Calculated properties

Within DFT-HSE06, triclinic CsSiS3 in P-1 is found to have an a-axis lattice constant of 6.195 angstrom, a b-axis length of 7.004 angstrom and a lattice constant c of 7.920 angstrom.
rhombohedral Ca2CdSeO6 in R3 (cell parameters taken from Ca2CdTeO6) was studied in DFT-HSE06, where its calculated band gap equals 2.6 eV.
Within PET-OMat-S (machine-learned potential), Cu2AuSn2 in P3m1 is found to have a heat of formation of 0.0 eV per atom.
tetragonal Nb-Ni compound Nb2Ni in I4/mcm ((100) in-plane biaxial strain of +0.8%) was studied in DFT (LDA), where its density of states within about 0.2 eV of the Fermi energy equals 1.224 states/eV per atom.
tetragonal Co-Fe-Pt compound CoFePt2 in I-4m2 was studied in PBEsol+DMFT (remark: not the ground state), where its calculated band gap equals 0.0 eV.
Within DFT-r2SCAN, monoclinic La4C4SO3 in Cm is found to have an O–neighbour distance averaged over the 4 closest atoms of 2.455 angstrom and a S–neighbour distance averaged over the 4 closest atoms of 2.758 angstrom.
Within DD-RSH-CAM, trigonal Na2ThBr3Cl3 in P31m is found to have a calculated band gap of 7.5 eV.
tetragonal lanthanum manganese zinc nitride La2MnZnN in P4/mmm was studied in DFT-PBEsol, where its density of states within about 0.4 eV of the Fermi energy equals 0.721 states/eV per atom, its modulus of rigidity (Hill average) equals 46.28 GPa, its E_VRH equals 117.3 GPa, its highest spin moment of any atom equals 2.258 μB, its Poisson's ratio from the Hill-averaged bulk and shear moduli equals 0.267 and its aggregate compressional wave velocity VP equals 4.613 km/s.
InAl3As4 in I-42m was studied in DFT-PBEsol, where its volume per atom equals 24 A^3/atom.
Within DFT-PBEsol, rhombohedral lanthanum lutetium aluminum oxide La2LuAlO6 in R-3 (remark: doubtful) is found to have a reciprocal of the direction-averaged inverse hole effective mass of 1.439 m_e.
Within DFT-r2SCAN, wurtzite GaAs in P63mc (+1.5% biaxial strain in the (11-20) plane) is found to have an elastic strain energy of 5.068 meV atom⁻¹ and an avg. in-plane stress (+ = tension) of 2.338 GPa.
orthorhombic potassium sodium zinc hydride KNa2ZnH5 in Immm was studied in r2SCAN+D4, where its calculated band gap equals 1.3 eV.